Computed values

Q: What does r2SCAN give for Li3Pb intermetallic (space group #225) (remark: without LO-TO splitting)?
A: The maximum zone-center phonon frequency (no LO-TO splitting) is 339 cm^-1.

Task: estimate the WC result for CuFe5Pt2 intermetallic (space group #65).
Answer: DOS within ~0.2 eV of EF 0.799 states/eV per atom, spin polarisation near the Fermi level -61.52 % and largest local spin magnetic moment μ_spin 2.830 μB